Calculated properties

At the DFT (LDA) level, a sheet of In2SeS (P63mc) (3 layers) (remark: doubtful) shows an ionization energy of 6.15 eV.
According to HSE06@PBE, the (101) surface of tetragonal Bi2O2S (#139) (3.7 Å slab) has an ionization energy of 5.81 eV.